First-principles data

orthorhombic MoPd (Pmma, orthorhombic), +4.5% biaxial strain in the (100) plane | r2SCAN | longest Pd bond length in the first coordination shell: 2.998 Å | relative change in the (100) interplanar spacing: -2.918 %
monoclinic P2Pd8Sb (C2/m, monoclinic), +1.5% biaxial strain in the (100) plane | r2SCAN | longest Pd bond length in the first coordination shell: 2.504 Å | relative change in the (100) interplanar spacing: -1.504 %
NiPd2CuSn4 (C2/m), -1.2% uniaxial strain along [001] | r2SCAN | longest Pd bond length in the first coordination shell: 2.740 Å | strain averaged over the two transverse directions: 0.483 %
orthorhombic PdSn4 (Ccce, orthorhombic), +1% uniaxial strain along [100] | r2SCAN | longest Pd bond length in the first coordination shell: 2.817 Å | strain averaged over the two transverse directions: -0.298 %
orthorhombic La4N4NiPd (Cmmm, orthorhombic), +2.4% biaxial strain in the (001) plane | r2SCAN | longest Pd bond length in the first coordination shell: 2.121 Å | relative change in the (001) interplanar spacing: -1.569 %
Co3Pd4Ni (Pmm2), +1% uniaxial strain along [010] | PBEsol | longest Pd bond length in the first coordination shell: 2.680 Å | strain averaged over the two transverse directions: -0.289 %
orthorhombic PdSn3 (Cmce, orthorhombic), +1% biaxial strain in the (100) plane | r2SCAN | longest Pd bond length in the first coordination shell: 2.945 Å | relative change in the (100) interplanar spacing: -0.841 %
PdCuAuIn (Pmmm), at 4.5 GPa | r2SCAN | longest Pd bond length in the first coordination shell: 2.859 Å | change in cell volume: -2.884 %